Computed values

Calculations on the proton-transfer transition state of the gas-phase ligand exchange In(CH3)3 + CH3C(O)OH → In(CH3C(O)O)(CH3)2 + CH4 (singlet path) with ωB97X-D3(BJ) yield a length of the In-C bond being cleaved of 2.35 angstrom, an In-C Mayer bond order (breaking bond) of 0.56, a length of the H-O bond being cleaved of 1.20 angstrom, a H-O Mayer bond order (breaking bond) of 0.50, a distance between the In and O atoms of the bond being made of 2.22 angstrom and a MBO(In···O) for the bond being formed of 0.41. Calculations on F on O's site next to Zr on Al's site in alpha-Al2O3 (R-3c) (charge -2, atom: Zr with 5 O at 2.10 to 2.47 Å, 1 F at 2.20 Å and 1 Al at 2.60 Å, part of the defect) with HSE06 ΔSCF on r²SCAN geometries (remark: such values missed their lab check, which had only other elements) yield a Zr 3d BE shift referenced to the zirconium-on-aluminum defect with charge +1 of -5.10 eV. With RPBE on r²SCAN geometries, we obtain for Os migration by the vacancy mechanism in WSi2 (I4/mmm) (on W's site, paired with a vacancy of W) (remark: not checked against measurements; an upper bound; activation energies built on it missed their lab check) an E_m in the (001) plane of 6.44 eV, an upper bound on the barrier to 3D long-range migration, E_m of 8.21 eV and a maximum saddle-point energy of the dopant-moving jumps, with the lowest dopant–vacancy pair as zero of 5.18 eV. Calculations on an ordered monolayer of the sulfonic acid C10H5F17O3S (R-SO3H → RSO3* + ½ H2, R = 1H,1H,2H,2H-perfluorodecyl) on bare Ag(111) (3.47 molecules per nm², 1 per cell) with rev-vdW-DF2 (remark: this kind of calculation missed its lab check; such tilts were far too large) yield a tail-group tilt (from surface normal) of 35 degrees.